First-principles data

DFT-r2SCAN run on amorphous indium gallium zinc oxide with an atomic ratio of In:Ga:Zn = 3:2:1, O atom (bonded to 1 In, 1 Ga and 1 Zn at 1.83 to 2.11 Å), sample 8, generated by quenching, no defect introduced (remark: such values missed their lab check; a learned potential made the glass; the sign means little, as η is near 1) finished: nuclear quadrupole coupling constant C_Q of ¹⁷O = 4.42 MHz, EFG asymmetry parameter η = 0.94
DFT-r2SCAN run on amorphous indium gallium zinc oxide with an atomic ratio of In:Ga:Zn = 4:1:1, O atom (bonded to 2 In and 1 Ga; 3.29 Å from the defect) at an O vacancy (charge 0; the missing O was bonded to 3 In; nearest metals In at 1.5 Å, In at 2.3 Å, In at 2.8 Å, In at 3.8 Å and In at 3.9 Å) (remark: such values missed their lab check; a learned potential made the glass; includes a lasting rearrangement of the glass) finished: nuclear quadrupole coupling constant C_Q of ¹⁷O = 5.61 MHz, EFG asymmetry parameter η = 0.12
DFT-r2SCAN run on non-crystalline In-Ga oxide of metal composition In:Ga = 3:1, O atom (bonded to 2 In and 1 Ga; 3.53 Å from the defect) at an O vacancy (charge +2; the missing O was bonded to 4 In; nearest metals In at 2.2 Å, In at 2.4 Å, In at 2.7 Å, In at 2.7 Å and In at 3.3 Å) (remark: such values missed their lab check; a learned potential made the glass; includes a lasting rearrangement of the glass) finished: nuclear quadrupole coupling constant C_Q of ¹⁷O = 5.83 MHz, EFG asymmetry parameter η = 0.21
HSE06 on r2SCAN geometries run on In2O3 in the amorphous phase, O atom (bonded to 3 In; to 4 In without the defect; 3.25 Å from the defect) at interstitial H (charge +1; as a hydroxyl; nearest metals In at 2.5 Å, In at 2.6 Å, In at 2.7 Å, In at 2.8 Å and In at 3.0 Å) (remark: such values missed their lab check; a learned potential made the glass) finished: nuclear quadrupole coupling constant C_Q of ¹⁷O = 2.88 MHz
DFT-r2SCAN run on amorphous indium gallium zinc oxide with an atomic ratio of In:Ga:Zn = 5:1:3, O atom (bonded to 1 In, 1 Ga and 2 Zn at 1.88 to 2.25 Å), sample 6, generated by quenching, no defect introduced (remark: such values missed their lab check; a learned potential made the glass) finished: nuclear quadrupole coupling constant C_Q of ¹⁷O = -2.71 MHz, EFG asymmetry parameter η = 0.52
LAK on r2SCAN geometries run on amorphous In-Ga-Zn oxide (In:Ga:Zn = 5:1:6), O atom (bonded to 3 In and 1 Zn; 3.60 Å from the defect) at an O vacancy holding one H (charge +1; as H on metal; the missing O was bonded to 2 In and 2 Zn; nearest metals In at 1.8 Å, In at 2.1 Å, Zn at 2.4 Å, Zn at 2.7 Å and Zn at 2.9 Å) (remark: such values missed their lab check; a learned potential made the glass; includes a lasting rearrangement of the glass) finished: nuclear quadrupole coupling constant C_Q of ¹⁷O = -1.83 MHz
HSE06 on r2SCAN geometries run on amorphous Ga-Zn oxide (Ga:Zn = 5:1), O atom (bonded to 3 Ga and 1 Zn; 3.95 Å from the defect) at an O vacancy with one H 2.9 Å away (charge -1; as H on metal; the missing O was bonded to 3 Ga; the metals nearest to the vacant site are Ga at 1.6 Å, Ga at 1.6 Å, Ga at 2.1 Å, Ga at 3.4 Å and Ga at 3.4 Å) (remark: such values missed their lab check; a learned potential made the glass; metals trap two of the electrons) finished: nuclear quadrupole coupling constant C_Q of ¹⁷O = 3.73 MHz
DFT-r2SCAN run on amorphous In-Ga-Zn oxide (In:Ga:Zn = 1:4:1), O atom (bonded to 3 Ga; 3.61 Å from the defect) at interstitial H (charge +1; as a hydroxyl; nearest metals Ga at 2.4 Å, Ga at 2.4 Å, Ga at 2.7 Å, In at 3.1 Å and Ga at 3.1 Å) (remark: such values missed their lab check; a learned potential made the glass; the sign means little, as η is near 1) finished: nuclear quadrupole coupling constant C_Q of ¹⁷O = 3.33 MHz, EFG asymmetry parameter η = 0.96
DFT-r2SCAN run on non-crystalline In-Ga oxide of metal composition In:Ga = 1:5, O atom (bonded to 1 In and 3 Ga; 2.37 Å from the defect) at interstitial H (charge -1; as H on metal; nearest metals Ga at 1.7 Å, In at 1.8 Å, Ga at 2.3 Å, In at 2.8 Å and Ga at 3.6 Å) (remark: such values missed their lab check; a learned potential made the glass; usually not the lowest form at this charge) finished: nuclear quadrupole coupling constant C_Q of ¹⁷O = 2.83 MHz, EFG asymmetry parameter η = 0.75
HSE06 on r2SCAN geometries run on non-crystalline In-Ga oxide of metal composition In:Ga = 1:2, O atom (bonded to 4 Ga at 1.90 to 2.17 Å), sample 5, generated by quenching, no defect introduced (remark: such values missed their lab check; a learned potential made the glass) finished: nuclear quadrupole coupling constant C_Q of ¹⁷O = -3.12 MHz
LAK on r2SCAN geometries run on amorphous indium gallium zinc oxide with an atomic ratio of In:Ga:Zn = 1:1:2, O atom (bonded to 1 In, 1 Ga and 1 Zn; 3.04 Å from the defect) at interstitial H (charge -1; as H on metal; nearest metals Zn at 1.7 Å, In at 2.0 Å, In at 2.8 Å, Zn at 3.1 Å and Ga at 3.4 Å) (remark: such values missed their lab check; a learned potential made the glass; usually not the lowest form at this charge) finished: nuclear quadrupole coupling constant C_Q of ¹⁷O = 3.99 MHz
HSE06 on r2SCAN geometries run on amorphous indium gallium zinc oxide with an atomic ratio of In:Ga:Zn = 2:1:2, O atom (bonded to 2 In and 2 Ga at 1.88 to 2.25 Å), sample 7, generated by quenching, no defect introduced (remark: such values missed their lab check; a learned potential made the glass) finished: nuclear quadrupole coupling constant C_Q of ¹⁷O = -2.07 MHz
LAK on r2SCAN geometries run on non-crystalline In-Zn oxide of metal composition In:Zn = 5:1, O atom (neighbours In at 2.18 Å (which has 6 O), In at 2.19 Å (5 O), In at 2.21 Å (5 O), In at 2.36 Å (5 O); 3.35 Å from the defect) at an O vacancy holding one H (charge +1; as H on metal; the missing O was bonded to 1 In and 2 Zn; nearest metals Zn at 1.8 Å, Zn at 1.9 Å, In at 2.0 Å, In at 3.2 Å and In at 3.7 Å) (remark: such values missed their lab check; a learned potential made the glass; the sign means little, as η is near 1) finished: nuclear quadrupole coupling constant C_Q of ¹⁷O = 1.76 MHz, EFG asymmetry parameter η = 0.98
HSE06 on r2SCAN geometries run on non-crystalline Ga-Zn oxide of metal composition Ga:Zn = 1:1, O atom (bonded to 1 Ga and 3 Zn; 3.84 Å from the defect) at interstitial H (charge -1; as a hydroxyl; nearest metals Ga at 2.3 Å, Zn at 2.4 Å, Zn at 2.6 Å, Zn at 2.7 Å and Zn at 2.9 Å) (remark: such values missed their lab check; a learned potential made the glass; metals trap two of the electrons) finished: nuclear quadrupole coupling constant C_Q of ¹⁷O = -3.41 MHz
HSE06 on r2SCAN geometries run on non-crystalline Ga-Zn oxide of metal composition Ga:Zn = 1:2, O atom (bonded to 3 Ga; 3.45 Å from the defect) at an O vacancy (charge 0; the missing O was bonded to 1 Ga and 2 Zn; nearest metals Zn at 1.3 Å, Ga at 1.6 Å, Zn at 2.2 Å, Zn at 3.4 Å and Ga at 3.4 Å) (remark: such values missed their lab check; a learned potential made the glass) finished: nuclear quadrupole coupling constant C_Q of ¹⁷O = 3.95 MHz
DFT-r2SCAN run on amorphous indium gallium zinc oxide with an atomic ratio of In:Ga:Zn = 2:1:3, O atom (bonded to 2 Ga and 2 Zn; 3.30 Å from the defect) at an O vacancy (charge 0; the missing O was bonded to 1 In, 1 Ga and 1 Zn; nearest metals Ga at 1.7 Å, Zn at 1.7 Å, In at 2.2 Å, In at 3.0 Å and Zn at 3.3 Å) (remark: such values missed their lab check; a learned potential made the glass) finished: nuclear quadrupole coupling constant C_Q of ¹⁷O = -2.79 MHz, EFG asymmetry parameter η = 0.76